Br4 Mn1 Rb2 (space group I4/mmm), chlorine at the bromine position (Cl_Br) (next to 1 Mn), substitution level 1/16
functional: SOGGA11
calculated widest band gap in the vicinity of the Fermi level: 2.396 eV
calculated HOMO-LUMO energy gap ΔEHL: 2.396 eV